Within WC, Pd2FeAu [P4/mmm] is found to have a density of states within about 0.2 eV of the Fermi level of 0.691 states/eV per atom, a spin polarisation near the Fermi level of -57.20 % and a largest spin moment on one atom of 3.040 μB. Nb5Fe [P4/mmm] (+0.8% biaxial strain in the (001) plane) was studied in HSE06, where its density of states within about 0.2 eV of the Fermi level equals 0.848 states/eV per atom, its spin polarisation near the Fermi level equals 3.27 %, its largest spin moment on one atom equals 2.878 μB, its energy relative to the unstrained cell equals 1.504 meV/atom and its mean in-plane stress, positive in tension equals 1.755 GPa. HfIr3 [Pm-3m] (+2.25% shear strain between [001] and [110]) was studied in AM05, where its density of states within about 0.2 eV of the Fermi level equals 0.681 states/eV per atom, its mean Fermi velocity equals 5.094 10⁵ m/s, its energy relative to the unstrained cell equals 5.565 meV/atom and its shear stress equals 5.285 GPa. Within HSE06, tetragonal Ga6 La1 Zn1 [P4/mmm] is found to have a density of states within about 0.2 eV of the Fermi level of 0.274 states/eV per atom. Within SCAN, WTaRuNi [Pmmm] (on the lattice of WMoRuNi) is found to have a density of states within about 0.2 eV of the Fermi level of 0.628 states/eV per atom, a mean Fermi velocity of 5.545 10⁵ m/s and a largest spin moment on one atom of 0.000 μB. Within r2SCAN+D3(BJ), cubic ordered Hf0.25Zr0.75N [Pm-3m] is found to have a density of states within about 0.2 eV of the Fermi level of 0.316 states/eV per atom. trigonal O6 P1 Pb1 Pt1 [P312] was studied in optB88-vdW, where its density of states within about 0.2 eV of the Fermi level equals 0.741 states/eV per atom. hexagonal zirconium monotelluride [P-6m2] was studied in mBEEF, where its density of states within about 0.2 eV of the Fermi level equals 0.145 states/eV per atom.